First-principles data

## hafnium oxide (space group Pca2$_{1}$), H interstitial neighboring Hf-site Mg (H$_\text{i}$–Mg$_\text{Hf}$), charge 0, spin 1/2, about C1 symmetry, nucleus: Hf with 7 O at 2.02 to 2.24 Å, 2.24 Å from the atom with the most spin
HSE06 hybrid DFT results
remark: this charge is never the stable one; the electron may be partly the host's own
Voronoi atomic spin population ρ: -0.010 electrons
l = 1 component of the spin population in the atom's PAW sphere: -0.001 electrons
d-projected spin magnetization within the atom's PAW sphere: -0.010 electrons

## c-silicon, Te substitutional neighboring an Au substitutional (TeSi–AuSi), charge +1, spin 1, about C3v symmetry, nucleus: Si with 4 Si at 2.34 to 2.36 Å, 3.86 Å from the atom with the most spin, mean of 6 alike
HSE06 hybrid DFT results
remark: the ground state is unsure
Voronoi atomic spin population ρ: 0.041 electrons
PAW-sphere s spin population of the atom: 0.002 electrons
l = 1 component of the spin population in the atom's PAW sphere: 0.011 electrons
d-projected spin magnetization within the atom's PAW sphere: 0.004 electrons

## monoclinic zirconia, Zr-site Os (OsZr), charge -3, spin 1/2, about C1 symmetry, nucleus: Os with 4 O at 1.97 to 2.09 Å and 1 Zr at 2.64 Å, part of the defect and with the most spin
HSE06 hybrid DFT results
remark: this charge is never the stable one
Voronoi atomic spin population ρ: 0.910 electrons
PAW-sphere s spin population of the atom: 0.057 electrons
l = 1 component of the spin population in the atom's PAW sphere: 0.005 electrons
d-projected spin magnetization within the atom's PAW sphere: 0.875 electrons
f-electron spin density integrated over the atomic PAW sphere: -0.004 electrons

## cubic yttrium oxide (space group Ia$\bar{3}$), Y-site Hf neighboring Y-site Hf (HfY–HfY), charge -1, spin 1/2, on the Y site with 6 O at a mean 2.28 Å and the Y site with 6 O at a mean 2.28 Å, about C1 symmetry, nucleus: Y with 6 O at 2.22 to 2.40 Å, 3.8 Å from the atom with the most spin
PBEsol on HSE06 geometries results
Voronoi atomic spin population ρ: 0.137 electrons

## 4H-silicon carbide (space group P6$_{3}$mc), C self-interstitial neighboring Si-site Sc (C$_\text{i}$–Sc$_\text{Si}$), 4H polytype, charge -2, spin 1/2, on the quasi-cubic site of Si, about Cs symmetry, nucleus: Si with 5 C at 1.86 to 1.94 Å, 1.86 Å from the atom with the most spin
PBEsol on HSE06 geometries results
Voronoi atomic spin population ρ: 0.020 electrons

## diamond-cubic germanium (space group Fd$\bar{3}$m), In–vacancy pair (VGe–InGe), at the measured lattice, charge 0, spin 1/2, about C2h symmetry, nucleus: Ge with 4 Ge at 2.45 to 2.46 Å, 6.34 Å from the atom with the most spin, mean of 2 alike
r2SCAN on HSE06 geometries results
remark: probably depends on the cell's size; sensitive to the k-mesh
Voronoi atomic spin population ρ: 0.006 electrons

## ordered Hf$_{0.5}$Zr$_{0.5}$O$_{2}$ (space group Pc), O-site C neighboring Hf-site Al (CO–AlHf), polar orthorhombic phase, Hf and Zr in alternate (001) planes, charge 0, spin 1/2, on the O site with 2 Hf and 1 Zr at a mean 2.11 Å, about C1 symmetry, nucleus: Hf with 7 O at 2.09 to 2.28 Å, 3.11 Å from the atom with the most spin
HSE06 hybrid DFT results
Voronoi atomic spin population ρ: 0.007 electrons
PAW-sphere s spin population of the atom: 0.001 electrons
l = 1 component of the spin population in the atom's PAW sphere: 0.001 electrons
d-projected spin magnetization within the atom's PAW sphere: 0.007 electrons

## zinc blende gallium phosphide (space group F$\bar{4}$3m), antisite P on the Ga sublattice (PGa), charge +1, spin 1/2, about C3v symmetry, nucleus: P with 3 Ga at 2.34 to 2.35 Å and 1 P at 2.57 Å, with the most spin
r2SCAN on HSE06 geometries results
Voronoi atomic spin population ρ: 0.384 electrons

## wurtzite gallium nitride (space group P6$_{3}$mc), Ir interstitial (Ir$_\text{i}$), charge 0, spin 1/2, about Cs symmetry, nucleus: Ga with 4 N at 1.91 to 2.06 Å and 1 Ir at 2.43 Å, 2.43 Å from the atom with the most spin, mean of 2 alike
r2SCAN on HSE06 geometries results
Voronoi atomic spin population ρ: 0.010 electrons

## tetragonal rutile tin dioxide, Sn-site Mn (MnSn), charge +1, spin 2, about C2v symmetry, nucleus: Sn with 6 O at 2.02 to 2.25 Å, 3.94 Å from the atom with the most spin, mean of 2 alike
PBEsol on HSE06 geometries results
Voronoi atomic spin population ρ: -0.004 electrons